r²SCAN+rVV10 run on TiO2(110) (brookite type)–Bi(0001) interface (remark: this method failed a lab check: a work of adhesion's change between two substrates) finished: separation work = 0.37 J m⁻², effective work of adhesion min(W_sep, 2γ_metal) = 0.37 J m⁻²
r²SCAN+rVV10 run on NbRu(101) [P4/mmm]/AgInTe2(110) [I-42d] (remark: this method failed a lab check: work of separation) finished: ideal work of separation (W_sep) = 2.20 J m⁻²